First-principles data

- CaGa2S4 [Cccm]: r2SCAN meta-GGA mass density 3.29 g/cm3, decomposition energy (negative if stable) 18 meV/atom, cohesive energy per atom 4.10 eV/atom